Calculated properties

[DFT-r2SCAN] monoclinic O2Zr (P2_1/c), substitutional nitrogen impurity at the oxygen site, O site with 4 Zr ligands, mean bond length 2.21 Å, net spin moment 1 μB when the charge is 0 and 0 μB when it is -1, metastable geometry at charge 0 (remark: one charge is never the lowest (negative U); from an extrapolated curve; such barriers missed their lab check, and real ones can be far lower): Marcus capture barrier (electron capture at charge 0) = 1.45 eV
[DFT-r2SCAN] N4Si3 (P6_3/m), cleavage on the (11-21) plane, β-Si3N4-type structure, cleaved across a 0.52 Å interplanar gap, Si-terminated on both faces: rigid separation energy (at a rigid opening of 1.05 Å) = 5.806 J/m², rigid separation energy (at a rigid opening of 1.4 Å) = 7.323 J/m², rigid separation energy (at a rigid opening of 1.9 Å) = 8.118 J/m², rigid separation energy (at a rigid opening of 2.6 Å) = 8.461 J/m², rigid separation energy (at a rigid opening of 3.6 Å) = 8.562 J/m², rigid separation energy (rigidly separated, far apart) = 8.518 J/m²
[PBEsol on HSE06 geometries] HfO4Si (I4_1/amd), aluminum–aluminum complex (Al_Si–Al_Si), charge -1, spin 1/2, about Cs symmetry, nucleus: O with 1 Al at 1.81 Å and 2 Hf at 2.19 to 2.33 Å, with the most spin (remark: this charge is never the stable one): isotropic ¹⁷O hyperfine coupling a = -16.8 MHz, axial ¹⁷O hyperfine coupling b (A∥ = a + 2b) = -67.0 MHz, quadrupole coupling eQVzz/h of ¹⁷O = -6.46 MHz, net spin on the atom (in its Voronoi cell) = 0.458 electrons
[optB88-vdW on rev-vdW-DF2 geometries] bare (100) surface of ZrN, ordered monolayer of the amine C6H7N (R-NH2 → RNH2*, R = phenyl), surface density 4.77 molecules per nm², 2 in each cell (remark: this kind of calculation missed its lab check; such changes were mostly too negative; noisy by about 0.05 eV; its size may be too small, as electrons may leak into the layer): change in work function on coating = -0.79 eV
[r2SCAN+rVV10//rev-vdW-DF2] the reaction HfNBr3* → HfBr3* + N* on Hf/N-terminated HfN(100) (remark: this method puts whole depositions too far uphill): reaction energy (each species adsorbed separately) = 2.82 eV
[RPBE//rev-vdW-DF2] conversion of the ring species cyclo[CCH2CH2CHCHCH2CH2CH]* to cyclo[CCCH2CH2CHCHCH2CH2]* with release of H* onto Ir(100): activation barrier from the adsorbed reactant = 0.16 eV
[DFT-HSE06] undercoordinated C site (three Si neighbors, one dangling bond) to which F has been added near the boundary between SiO2 and 4H-SiC(11-20), Δz = 0.9 Å into 4H-SiC from interface 2 (remark: one site in one model; a lower structure may be missing; the passivant doesn't stay bonded at the defect; the defect moves or rebonds away from this site; its rebonding leaves an atom further out short of a bond; its depth differs with its charge; this method missed its lab check): transition level above valence band of 4H-SiC (-1/-2) = 2.78 eV
[PBEsol on rescaled r2SCAN geometries] NV2 (P-31m), C trapped at a vacancy of V, C coordinated to 6 V, host N displaced off-site, vacancy formation energy included, C from CH4 releasing H2, removed V referenced to elemental V (remark: not checked against measurements; a site further from the vacancy may bind it more): solution energy (without zero-point energy) = 4.16 eV, solution energy (with zero-point energy from r2SCAN) = 3.64 eV
[HSE06 on r2SCAN geometries] non-crystalline In–Ga–Zn oxide with [In]:[Ga]:[Zn] = 5:1:6, O atom (neighbours Zn at 1.94 Å (which has 4 O), Zn at 2.00 Å (4 O), In at 2.11 Å (4 O), In at 2.11 Å (6 O); 2.87 Å from the defect) at an O vacancy holding two H (charge 0; as two H on metals; the missing O was bonded to 1 In and 2 Zn; nearest metals Zn at 1.9 Å, In at 2.1 Å, Zn at 2.1 Å, Zn at 2.8 Å and Zn at 3.0 Å) (remark: such values missed their lab check; a learned potential made the glass; includes a lasting rearrangement of the glass): quadrupole coupling C_Q of ¹⁷O = -2.83 MHz, field-gradient asymmetry η = 0.65
[r2SCAN+rVV10] a free-standing (001) film of 6 cation layers cut from polar orthorhombic (Pca21) Hf0.5Zr0.5O2, polar axis c, Hf and Zr in alternate planes, with 1 HF taken up on each face per 26 Å² cell, faces named by its polarization as cut (remark: not checked against measurements; the film left that phase as it relaxed, and what it became depends on the search; rough, as the bare film leaves this phase): energy change from the bare film (per HF taken up, negative if favorable) = -2.500 eV
[DFT (LDA)] P42/nmc tetragonal HfO2:(Sc,H), Sc on 3.12% of cation sites, H on 1.56% of anion sites, fully relaxed, single Hf31ScO63H SQS (remark: the same calculation in r2SCAN+rVV10 missed its lab check): energy relative to the polar Pca21 phase = 65.1 meV per formula unit
[DD-PBE0 on HSE06 geometries] h-BN, beryllium–carbon complex (Be_B–C_N), at the measured lattice, charge +1, spin 1/2, about Cs symmetry, nucleus: N with 3 B at 1.44 to 1.45 Å, 2.48 Å from the atom with the most spin, mean of 2 alike: isotropic ¹⁴N hyperfine coupling a = 3.66 MHz, axial ¹⁴N hyperfine coupling b (A∥ = a + 2b) = 1.57 MHz, quadrupole coupling eQVzz/h of ¹⁴N = -0.20 MHz, net spin on the atom (in its Voronoi cell) = 0.026 electrons
[DFT-HSE06] GaN, zinc–zinc complex (Zn_Ga–Zn_Ga), charge 0, spin 1, about Cs symmetry, nucleus: Ga with 4 N at 1.93 to 1.95 Å, 1.93 Å from the atom with the most spin (remark: probably depends on the cell's size): net spin on the atom (in its Voronoi cell) = -0.007 electrons, net s spin on the atom (in its PAW sphere) = -0.006 electrons, net p spin on the atom (in its PAW sphere) = -0.012 electrons, net d spin on the atom (in its PAW sphere) = 0.011 electrons
[DFT-HSE06] cubic Y2O3 (Ia-3), Zr on Y's site next to interstitial H, charge -1, spin 1/2, on the Y site with 6 O at a mean 2.28 Å, about C1 symmetry, nucleus: O with 1 Zr at 2.15 Å and 3 Y at 2.26 to 2.36 Å, 2.15 Å from the atom with the most spin: isotropic ¹⁷O hyperfine coupling a = -7.70 MHz, axial ¹⁷O hyperfine coupling b (A∥ = a + 2b) = -3.84 MHz, quadrupole coupling eQVzz/h of ¹⁷O = -0.77 MHz, field-gradient asymmetry η = 0.46, net spin on the atom (in its Voronoi cell) = 0.060 electrons, net s spin on the atom (in its PAW sphere) = 0.001 electrons
[DD-r2SCAN] β-Ga2O3 (C2/m), F on O's site next to a vacancy of Ga, on the Ga site with 4 O neighbours at a mean 1.84 Å and the O site with 3 Ga neighbours at a mean 1.91 Å, net spin 3 μB at charge +1 and 2 μB at charge 0, in a metastable form at charge 0 (remark: the spin is unsure; the host also self-traps holes; such barriers missed their lab check, and real ones can be far lower): Marcus capture barrier (hole capture at charge 0) = 0.04 eV
[rev-vdW-DF2] N diffusing outward at the Mo(100) surface, 1.3 at./nm² of N, subsurface-to-surface migration between the most stable sites, starting depth up to 2.15 Å (remark: this method missed its lab check; run without spin, though it may be magnetic): overall barrier (without zero-point energy) = 1.94 eV, zero-point correction to the barrier = -0.02 eV, rate prefactor (300 °C) = 6.5e+12 s⁻¹
[PBEsol on HSE06 geometries] alpha-Al2O3, silver interstitial defect, charge +2, spin 1/2, about Ci symmetry, nucleus: Al with 6 O at 1.79 to 2.10 Å, 2.3 Å from the atom with the most spin, mean of 2 alike (remark: the isotropic part lacks core polarization): isotropic ²⁷Al hyperfine coupling a = -7.30 MHz, axial ²⁷Al hyperfine coupling b (A∥ = a + 2b) = -0.40 MHz
[DFT-r2SCAN] non-crystalline In–Ga–Zn oxide with [In]:[Ga]:[Zn] = 3:2:1, O atom (bonded to 3 In; 1.79 Å from the defect) at an O vacancy (charge +2; the missing O was bonded to 4 In; nearest metals In at 2.2 Å, In at 2.4 Å, In at 2.5 Å, In at 2.5 Å and In at 3.0 Å) (remark: such values missed their lab check; a learned potential made the glass): quadrupole coupling C_Q of ¹⁷O = 4.52 MHz, field-gradient asymmetry η = 0.72
[PBE0-D3(BJ) on r2SCAN+rVV10 geometries] non-crystalline La2Si2O7, reaction Si-O + HBr → Si-Br + H-O of one molecule with one Si-O bond, at one 1.68 Å bond of the attacked SiO4 unit, selected for low transition-state energy, the leaving O bound to 2 Si and 1 La at 115° and 122° from the bond (remark: a learned potential made the glass): computed gap of the cell at Γ (before the molecule comes) = 6.59 eV
[r2SCAN on r2SCAN+rVV10 geometries] Cl-terminated Si0.5Ge0.5(100)-(2×1) (one Cl per dimer atom), surface Cl atom (bonded to Ge, and to Ga of the adsorbate; 0.1 Å above the adsorbate-free surface's top heavy atom) beside reacted GaEt3 (split into C4H10ClGa (with Cl from the slab, on Cl) and C2H5 (on Ge)), surface concentration Γ = 0.82 nm⁻² (remark: one random arrangement of the alloy; other products may be lower): Bader charge of Cl (ground state) = -0.56 e, Bader charge of Cl (with the core hole, counting its charge) = 0.03 e
[r2SCAN ΔSCF on r2SCAN+rVV10 geometries] clean (001)-oriented C54 TiSi2 surface, surface Ti atom (bonded to 8 Si, and to S of the adsorbate; 0.1 Å below the adsorbate-free surface's top heavy atom) beside adsorbed atomic S, surface concentration Γ = 0.64 nm⁻² (remark: its lab check passed, but had no case like this; the thin slab distorts; the surface is metastable, as it has a lower form; its calibration, in a metal, may not carry over): core-level Ti 2p3/2 binding energy (from the Fermi level, calibrated to one measured line) = 453.77 eV
[DFT-r2SCAN] rs-AlN with 25 cation% Be and 25 cation% Ge, fully relaxed, single Al24Be12Ge12N48 SQS (remark: not checked against measurements): lattice constant a = 4.057 Å
[ωB97M-V/SMD//B3LYP-D4] H3PO4-promoted Si–O bond cleavage by water in the hafnium silicate cluster SiF3-OHf(OH)3 in aqueous solution, 3 added explicit waters, c(etchant) = 1 mol/L, along the associative path (remark: this method missed its lab check; includes the metal's uptake of water; the metal may hold too few waters; forms with a further bridge, which can be much lower, were left out): Gibbs energy of the reactant complex relative to the separated reactants (25 °C) = -51.5 kJ/mol, Gibbs energy of the first transition state relative to the separated reactants (Si-O forms and 2 H transfers, 25 °C) = -37.5 kJ/mol, Gibbs energy of the first intermediate relative to the separated reactants (adduct, 25 °C) = -59.8 kJ/mol, Gibbs energy of the second intermediate relative to the separated reactants (adduct, 25 °C) = -37.5 kJ/mol, Gibbs energy of the third transition state relative to the separated reactants (Si-O forms, 25 °C) = -24.0 kJ/mol, Gibbs energy of the third intermediate relative to the separated reactants (adduct, 25 °C) = -44.6 kJ/mol
[LDA on r2SCAN+rVV10 geometries] a free-standing (110) film of 10 cation layers cut from zinc blende (F-43m) ZnO, indexed on a 4.5 × 4.5 × 4.5 Å cell, 2×2 cell, with 6 H2O taken up on each face per 58 Å² cell (remark: not checked against measurements; sensitive to the arrangement of H): magnitude of the difference between its faces' vacuum levels = 0.01 eV